Simulation summary

oxygen vacancy near the interface of silicon (001) with HfSiO₄, 5.7 Å into the amorphous HfSiO4 from interface 2, the lower (001) face of Si against HfSiO4, at a site bonded to 2 Si, Fermi level at the VBM of Si, against O2 molecules by r2SCAN (remark: one site in one model; not converged with the cell's size; a lower structure may be missing; not checked against measurements) -> ΔH_f (q = +2) 5.80 eV